DFT results

compound	symmetry	theory	calculated widest gap near the Fermi level [eV]	calculated gap between filled and empty levels [eV]
Ga3Al4N7	R3m	HISS	5.008	5.008